| formula | case | theory | remark | equilibrium coverage at 400 °C and 10 Pa O<sub>2</sub> [per nm²] |
|---|---|---|---|---|
| O adlayer on the Ni(111) surface | surface cell area 0.85 nm² | harmonic free energies on optB88-vdW//rev-vdW-DF2 | not checked against measurements; rough, and ignores reactions | 9.4 |